DFT results

Calculations on Ir6Rh6TiAl3 (Fmm2, orthorhombic) with vdW-DF3-opt1 (remark: doubtful: it includes the strain energy of another functional's geometry) yield an energy of mixing from Ir3Rh3Al2 and Ir3Rh3Ti2 in the Pmmm structure of -9.431 meV/atom.